Compound; Symmetry; Theory; Result
La₅Si₃O; I4/mcm; DFT (r2SCAN); "minimum lanthanum–oxygen bond distance d_min 2.38 Å; shortest Si–Si bond length 2.70 Å; minimum lanthanum–silicon bond distance d_min 3.13 Å"
(H3O)ReO4; P-1; r2SCAN+rVV10; "minimum oxygen–hydrogen bond distance d_min 1.00 Å; minimum rhenium–oxygen bond distance d_min 1.71 Å"
InGa₄I₅; Immm; r2SCAN+rVV10; "minimum gallium–iodine bond distance d_min 3.21 Å; minimum indium–iodine bond distance d_min 3.29 Å"
Rb3La3ZrSe8; R-3m; r2SCAN+rVV10; "minimum zirconium–selenium bond distance d_min 2.74 Å; minimum lanthanum–selenium bond distance d_min 2.99 Å; minimum rubidium–selenium bond distance d_min 3.42 Å"
Sc₄Rh₂Pt; R-3m; DFT (r2SCAN); "minimum scandium–rhodium bond distance d_min 2.73 Å; minimum scandium–platinum bond distance d_min 2.81 Å"
CaCu₁₂; I4/mmm; DFT (r2SCAN); "shortest Cu–Cu bond length 2.40 Å; minimum calcium–copper bond distance d_min 2.99 Å"
Ba₆As₃S; P2₁/c; r2SCAN+rVV10; "minimum barium–sulfur bond distance d_min 3.09 Å; minimum barium–arsenic bond distance d_min 3.15 Å"
Li₃NbS₄; I-43m; DFT (r2SCAN); "minimum niobium–sulfur bond distance d_min 2.32 Å; minimum lithium–sulfur bond distance d_min 2.57 Å"